[LAK ΔSCF on r2SCAN geometries] a-InGaO (In:Ga = 3:1), Ga atom (neighbours O at 1.87, 1.89 and 1.89 Å; H at 1.53 Å; nearest metal In at 3.00 Å; 1.53 Å from the defect) at interstitial H (charge -1; as H on metal; nearest metals Ga at 1.5 Å, In at 2.3 Å, In at 2.5 Å, In at 3.3 Å and Ga at 3.4 Å) (remark: not checked against measurements; a learned potential made the glass; usually not the lowest form at this charge; includes a lasting rearrangement of the glass; without the cell's charged background, about 0.2 eV higher per unit of positive charge): ΔEB(Ga 2p) with respect to the pristine-film Ga average = -0.36 eV
[HSE06 on r2SCAN geometries] underdense amorphous InGaZnO₄ of density 5.24 g/cm³, O atom (bonded to 1 In and 3 Zn at 2.05 to 2.07 Å), quenched sample no. 1, free of defects (remark: such values missed their lab check; a learned potential made the glass): oxygen-17 quadrupolar coupling C_Q = 2.76 MHz
[PBE0-D3(BJ)//ωB97X-D3(BJ)] the gas-phase dissociation RhBr → Rh + Br (remark: not checked against measurements; includes a large, rough spin-orbit shift; a ground state's spin is unsure; an atom's spin-orbit lowering may be too small): BDE at 0 K = 3.09 eV
[r2SCAN] interstitial C at the coincidence interface of B20 CoSi(001) with bcc Ta(110), one solute atom per 1.15 nm², matched at 6:15 surface cells, rotated by 1°, Ta strained by 2.7% and -3.2% (remark: not checked against measurements; an idealized interface, with no sites tried inside the Ta; the host has moments that may be an artifact; the interface was relaxed in a higher electronic state): interstitial segregation energy from bulk CoSi at the lowest-energy segregation site (negative if exothermic) = -5.17 eV
[r2SCAN+rVV10] amorphous SiOCN with 11 at.% H (Si₄₀O₄₀N₁₈C₁₀H₁₄ model), one NH3 molecule, at one cell's bottleneck, in a ring of 8 Si, 1 C, 2 N and 5 O atoms, centred 2.03 Å from the nearest atom of the undisturbed glass, closest contact H to H 2.07 Å, at the transition state (remark: the glass is a bond-switching model): 7th highest harmonic normal-mode frequency of the gas species with the glass network fixed = 420 cm⁻¹, 8th highest harmonic normal-mode frequency of the gas species with the glass network fixed = 310 cm⁻¹, 9th highest harmonic normal-mode frequency of the gas species with the glass network fixed = 280 cm⁻¹, 10th highest harmonic normal-mode frequency of the gas species with the glass network fixed = 260 cm⁻¹, 11th highest harmonic normal-mode frequency of the gas species with the glass network fixed = 230 cm⁻¹
[HSE06 on r2SCAN geometries] R3m-phase InGaZnO₄ doped on the O site at Se/(Se + O) = 6.25 at.% (3.1×10²¹ Se atoms/cm³), crystal with Ga and Zn in separate layers, periodic array of neutral dopants, site beside 1 Ga and 3 Zn, at the undoped r2SCAN lattice, site symmetry 3m, no spin-orbit coupling (remark: not checked against measurements; another form is close in energy, and other methods may prefer it; the valence band edge is ill-defined): theoretical mean energy of the lowest impurity band in the gap (above the valence band edge) = 0.19 eV, theoretical bottom of the lowest impurity band in the gap (above the valence band edge) = 0.00 eV, theoretical top of the lowest impurity band in the gap (above the valence band edge) = 0.29 eV, filling of the lowest impurity band in the gap = 100 %, share on Se of the lowest impurity band in the gap = 34 %, share on Se's neighbors of the lowest impurity band in the gap = 20 %
[HSE06] GaN, N on the Ga site, charge -1, spin 1/2, about Cs symmetry, nucleus: Ga with 4 N at 1.92 to 1.99 Å, 2.75 Å from the atom with the most spin, mean of 2 alike: e²qQ/h for ⁶⁹Ga = 15.4 MHz, EFG asymmetry parameter η = 0.53, site spin magnetisation (Voronoi-cell integration) = 0.023 electrons, PAW-sphere s spin population of the atom = 0.009 electrons, p contribution to the site's PAW-sphere spin magnetisation = 0.013 electrons, integrated d spin density inside the atomic PAW sphere = 0.004 electrons
[rev-vdW-DF2] Rh(cyclo[CH2CHCHCHCHCH])(EtCp) adsorbed on Rh(111): net Bader charge of the adsorbate = -0.23 e, adsorption-induced work function change at a coverage of one adsorbate per 1.57 nm² = -1.28 eV, highest harmonic wavenumber of the adsorbate = 3086 cm⁻¹
[HSE06 ΔSCF on r2SCAN+rVV10 geometries] gaseous chlorodiethylaluminium (AlEt2Cl), C atom (bonded to 2 H, C and Al; one of 2 alike), free gas-phase molecule (remark: its lab check passed, but lacked some of these elements): vacuum-referenced C 1s core-level binding energy calibrated against one experimental peak = 289.85 eV, C 1s binding energy shift relative to C bonded to 4 H in gas-phase CH₄ = -0.99 eV
[scalar-relativistic ωB97M-V] an isolated pair of neutral Br and Hg atoms, lowest electronic state found, relative to the separate atoms (remark: not checked against measurements): pair potential V(r) at r = 1.4 Å = 40.66 eV, pair potential V(r) at r = 1.5 Å = 26.31 eV, pair potential V(r) at r = 1.6 Å = 16.79 eV, pair potential V(r) at r = 1.8 Å = 6.231 eV, pair potential V(r) at r = 2 Å = 1.633 eV, pair potential V(r) at r = 2.2 Å = -0.225 eV
[rev-vdW-DF2//r2SCAN+rVV10] anatase TiO₂(001) with 4.7 terminal OH nm⁻², after Cl substitution of 0.8 OH nm⁻², 1.28 nm² slab cell (remark: a rebuilt layer, which a real surface needn't reach): shift of the vacuum level from the unmodified surface, relative to the potential deep in the slab = 0.28 eV
[transition-state theory on r2SCAN+rVV10] bare Mo(110), reaction MoO2Cl2 → MoO2Cl* + Cl* at a full inhibitor layer of butylamine (bound by BuNH2 → C4H10N* + ½ H2; 5.9 per nm²), less one molecule per cell,, 1.54 nm² cell, gas at 10 Pa (remark: not checked against measurements; from a constrained structure, not a true saddle; the adsorbed precursor is ionized, so this holds only at about one per cell; the inhibitors move aside, over an unknown barrier; the rate leaves out the wait in a deeper state, so may be far too fast; the top may be a constrained point on the way into the layer; with estimated vibrations): log10(r_net / s⁻¹) per site at 250 °C, competing reactions neglected = -3.3, log10(r_net / s⁻¹) per site at 400 °C, competing reactions neglected = -2.6, log10(r_net / s⁻¹) per site at 550 °C, competing reactions neglected = -2.2
[r2SCAN] amorphous In-Ga-Zn-O (In:Ga:Zn = 1:3:2), Ga atom (bonded to 4 O; 4.00 Å from the defect) at an O vacancy holding one H (charge -1; as H on metal; the missing O was bonded to 2 In and 1 Ga; nearest metals In at 1.4 Å, In at 1.8 Å, Ga at 2.3 Å, Zn at 3.4 Å and Zn at 3.4 Å) (remark: such values missed their lab check; a learned potential made the glass; metals trap two of the electrons, and in HSE06 such forms are almost never as stable as charge +1): ⁷¹Ga quadrupole coupling constant (C_Q) = 15.5 MHz, EFG asymmetry parameter η = 0.81
[PBE0-D3(BJ)//ωB97X-D3(BJ)] the gas-phase ion-pair formation e⁻ + IrCp(CO)(SMe2) → Ir(CO)(SMe2)⁺ + Cp⁻ + e⁻ (remark: not checked against measurements; a ground state's spin is unsure): thermochemical threshold Eth(0 K) = 9.15 eV
[r2SCAN] CuAu-I ordered In₀.₅Ga₀.₅As (P4̄m2), substitutional O impurity at the As site, net charge +1 e, In/Ga ordering on alternate (001) planes, unlike the near-random real alloy (remark: such values missed their lab check; one k-point can split like atoms by about 0.3 eV): ΔEB(As 3d) w.r.t. perfect bulk (initial-state approx., 1 atom, 4.9 Å from defect center) = 0.30 eV
[PBEsol] brookite TiO₂:Sn (3 Sn_Ti in 8 f.u.), one special quasirandom structure, stress-free (remark: the same calculation in r2SCAN+rVV10 missed its lab check; these methods wrongly put other TiO2 phases below rutile; the brookite cell's phonons weren't tested): energy difference ΔE relative to the rutile structure = 25.5 meV per formula unit
[r2SCAN-D4/SMD//B3LYP-D4] aqueous cleavage of the Si-F bond of Si(OH)3-F by water (helped by NH4⁺), explicit solvation by 3 further H2O, 1 mol dm⁻³ etchant, associative mechanism as an alternative to the lowest route found (remark: this method missed its lab check): Gibbs energy of activation at 25 °C taken as the largest increase from the reactants or any preceding minimum = 70.8 kJ mol⁻¹
[ωB97M-V/SMD//B3LYP-D4 with no outer waters] aqueous conversion of [Pb(C6H5N3)(H2O)4]²⁺ (roughly square pyramidal, singlet, ligand bound by 1 ring N, protonated at ring N) to [Pb(C6H5N3)(H2O)5]²⁺ (octahedral, singlet, ligand bound by 1 ring N, protonated at ring N), balanced by liquid water; ligand, in any protonation state: benzotriazole (remark: not checked against measurements): standard Gibbs energy change at 25 °C = 11.7 kJ mol⁻¹
[r2SCAN] Si, substitutional Pd, total magnetic moment 1 μB for q = +1 and 0 μB for q = 0 (remark: the spin is unsure): generalized coordinate change ΔQ, charge states +1/0 = 3.09 amu^½ Å, maximum atomic displacement between charge states +1 and 0 = 0.18 Å
[BEEF-vdW on rev-vdW-DF2 geometries] clean Co(0001) single-crystal surface, ordered monolayer of the carboxylic acid C3H6O2 (R-COOH → RCOO* + ½ H2, R = ethyl), molecules packed at 3.81 per nm², 1 to a cell (remark: not checked against measurements): reaction energy per molecule relative to the uncoated surface and gas-phase molecules (negative = favorable) = -0.80 eV, bare-substrate work function = 5.13 eV
[PBE0-D3(BJ)//ωB97X-D3(BJ)] gas-phase dissociative ionization e⁻ + WOCl4(NHMe2) → WOCl4 + HNMe2⁺ + 2 e⁻ (remark: not checked against measurements): thermochemical threshold Eth(0 K) = 9.06 eV
[ωB97M-V/SMD//B3LYP-D4 with no outer waters] [Sn(HO₂)(OH)₄(H₂O)]- (solvent: water), octahedral, singlet, ligand bound by 1 O, protonated at O; ligand, in any protonation state: peroxide: Sn–O(ligand) Wiberg bond index = 0.47, Sn–OH Wiberg bond index (min) = 0.51, highest Wiberg bond index (WBI) between Sn and a hydroxide ligand = 0.58, Wiberg bond index (WBI) of the Sn–water bond = 0.23
[HSE06] HfO2 (Pca21), Si on Hf's site, charge +1, spin 1/2, about C1 symmetry, nucleus: Hf with 7 O at 2.00 to 2.72 Å, 2.72 Å from the atom with the most spin (remark: the electron may be partly the host's own; the isotropic part lacks core polarization): ¹⁷⁷Hf HFC principal value Aii (lowest in magnitude) = -4.51 MHz, ¹⁷⁷Hf A-tensor eigenvalue of intermediate magnitude = -5.05 MHz, largest-magnitude principal value of the ¹⁷⁷Hf hyperfine tensor = -5.21 MHz
[PBEsol] Hf₀.₅Zr₀.₅O₂:Ce (Pca2₁, Ce on 12.5% of cation sites), (111) thin film under 0% biaxial strain, one quasirandom Hf₁₄Zr₁₄Ce₄O₆₄ supercell (remark: not checked against measurements): lattice parameter a = 5.271 Å, lattice parameter b = 5.093 Å, c-axis lattice parameter = 5.121 Å
[r2SCAN with HSE06 band edges + a polaron self-interaction correction] ordered Hf₀.₅Zr₀.₅O₂ (Cmmm), substitutional Br impurity at the O site, occupying the 4g lattice site, which has 1 hafnium and 2 zirconium nearest neighbours at 2.10 Å on average (remark: this method missed its lab check on levels): zero-phonon line for hole capture in charge state 0 = 4.64 eV, lattice relaxation energy for hole capture by the 0 charge state = 0.83 eV, mean energy of the phonons coupled to hole capture by a centre of charge 0 = 73 meV, lower bound on the Huang–Rhys factor S for hole capture in charge state 0 = 11.3, ΔEb (classical, nonradiative hole capture, q = 0) = 4.38 eV, emission bandwidth at 300 K for hole capture by a center of charge 0 = 0.62 eV
[scalar-relativistic r2SCAN] Xe–Hg pair (neutral atoms, isolated), lowest-energy electronic solution found: ε_HOMO(R = 1.5 Å) = -3.64 eV, ε_HOMO(R = 1.6 Å) = -3.73 eV, ε_HOMO(R = 1.8 Å) = -3.95 eV, ε_HOMO(R = 2 Å) = -4.28 eV, ε_HOMO(R = 2.2 Å) = -4.70 eV, ε_HOMO(R = 2.4 Å) = -5.14 eV
[PBEsol on rescaled r2SCAN geometries (VASP)] SiC (P6₃mc), substitutional V on the Si site at the (4,1) stacking fault on the (0001) plane, 4H polytype, Zhdanov notation read towards the Si face, charge state +1 (remark: not checked against measurements; uncertain by about 0.005 eV from the potential step across the fault): energy change on moving the guest from a bulk cubic site on its lower-energy side of the polar fault to the site nearest the fault plane (negative if bound) = 0.060 eV, energy change on moving the guest from a bulk cubic site on its lower-energy side of the polar fault to the lowest-energy site near the fault (negative if bound) = 0.001 eV
[LDA on PBEsol geometries] NiSi₂ (Fm3̄m), disorder due to antisite defects, long-range order parameter S = 0.50, with 1 fully ordered and 0 fully disordered (remark: a cell changed shape, which a film might not allow; not fully relaxed): Fermi-level DOS per atom = 0.34 states/(eV atom), ΔE per atom with respect to the ideal crystal = 0.220 eV per atom
[detailed balance with unit sticking on r2SCAN+rVV10//rev-vdW-DF2] TiI₃ on Al-terminated γ-TiAl(110) (remark: the same calculation in rev-vdW-DF2 missed its lab check on binding energies; the slab's lower magnetic state isn't used): base-10 logarithm of the desorption rate constant in s⁻¹ at 200 °C = -13.2, base-10 logarithm of the desorption rate constant in s⁻¹ at 300 °C = -7.8, base-10 logarithm of the desorption rate constant in s⁻¹ at 400 °C = -4.0
[r2SCAN+rVV10//rev-vdW-DF2] CH3C(C)CC(CH)CH2 adsorbed on Ru(10-15) (remark: the same calculation in rev-vdW-DF2 missed its lab check): E_f (vs. CH₄(g), H₂(g)) = 6.41 eV
[ωB97M-V//r2SCAN+rVV10] non-crystalline AlOF, reaction Al* + 3 F* + 2 CH3OH(g) → Al vacancy + AlF(OCH3)2(g) + 2 HF(g) at a top Al atom (originally bonded to 4 F and 2 O), reconstructed surface, 1.39 nm² cell (remark: r2SCAN+rVV10 missed its lab check on which materials etch; one site of one small amorphous model): overall reaction energy per atom removed = 6.36 eV
[r2SCAN+rVV10] (111)-oriented platinum with a clean surface, etch step HBr(g) → Br (on 3 Pt) + H (on 1 Pt) (HBr breaking its H-Br bond), 1.07 nm² slab cell (remark: not checked against measurements; its electronic state is in doubt): energy change from the separated reactants to the product = -1.81 eV